Simulation summary

Q: What does PBEsol on HSE06 geometries give for an O vacancy with 2 N in place of 2 O beside it (charge +4; 0.9 Å into the amorphous Al2O3 from the interface; nearest its centre are N at 0.9 Å, N at 1.1 Å and In at 2.3 Å) in a stack of In2O3(001) (bixbyite, Ia-3) with an amorphous Al2O3 overlayer (remark: atoms' shifts narrowly missed their lab check; one small model of the interface; includes a wider rearrangement of the stack; atoms move off their sites)?
A: The In 3d ΔBE due to the defect (initial state, single atom, r = 3.9 Å from the defect centre) is 1.61 eV, the initial-state O 1s BE shift due to the defect for the atom with the 3rd highest of 3 distinct values 4.0 Å from its center is 0.29 eV, the defect-induced initial-state O 1s binding-energy shift for one atom 4.0 Å from the defect center (2nd highest value among 3 site types at that distance) is 0.53 eV, the initial-state contribution to the defect-induced O 1s binding-energy shift ΔEB of an individual atom 4.0 Å from the defect center (algebraically largest of 3 distinct shifts at that distance) is 1.53 eV, the Al 2p ΔBE due to the defect (initial state, single atom, r = 4.0 Å from the defect centre) is 0.73 eV and the Al 2p ΔBE due to the defect (initial state, single atom, r = 4.1 Å from the defect centre) is 1.11 eV.

Task: estimate the PBEsol on HSE06 geometries result for a Ga vacancy with added 2 H (charge -1; 4.0 Å into the amorphous InGaZnO4 from the interface; nearest its centre are In at 0.4 Å, O at 2.0 Å and O at 2.1 Å) in a stack of a-HfO2 on a-InGaZnO4 (remark: atoms' shifts narrowly missed their lab check; one small model of the interface; includes a wider rearrangement of the stack; the passivant doesn't stay bonded at the defect).
Answer: In 3d ΔBE due to the defect (initial state, single atom, r = 0.4 Å from the defect centre) 0.06 eV, O 1s ΔBE due to the defect (initial state, single atom, r = 2.0 Å from the defect centre) 0.32 eV, O 1s ΔBE due to the defect (initial state, single atom, r = 2.1 Å from the defect centre) -0.47 eV, defect-induced initial-state O 1s binding-energy shift for one atom 2.3 Å from the defect center (lower-valued of 2 site types at that distance) -0.28 eV, initial-state ΔBE(O 1s) due to the defect (single atom, higher ΔBE of 2 site types 2.3 Å from defect center) 1.28 eV and Ga 2p ΔBE due to the defect (initial state, single atom, r = 3.2 Å from the defect centre) -0.19 eV

Q: What does PBEsol on HSE06 geometries give for a Ga vacancy with added 3 H (charge 0; 2.5 Å into the amorphous InGa3Zn2O8 from the interface; nearest its centre are H at 1.0 Å, O at 1.2 Å and H at 1.4 Å) in a stack of amorphous HfO2 on amorphous InGa3Zn2O8 (remark: atoms' shifts narrowly missed their lab check; one small model of the interface)?
A: The In 3d ΔBE due to the defect (initial state, single atom, r = 3.7 Å from the defect centre) is 0.08 eV, the O 1s ΔBE due to the defect (initial state, single atom, r = 3.7 Å from the defect centre) is -0.06 eV, the O 1s ΔBE due to the defect (initial state, single atom, r = 3.8 Å from the defect centre) is -0.05 eV, the Ga 2p ΔBE due to the defect (initial state, single atom, r = 3.8 Å from the defect centre) is -0.02 eV, the defect-induced initial-state Zn 2p binding-energy shift for one atom 3.8 Å from the defect center (lower-valued of 2 site types at that distance) is -0.39 eV and the initial-state ΔBE(Zn 2p) due to the defect (single atom, higher ΔBE of 2 site types 3.8 Å from defect center) is 0.14 eV.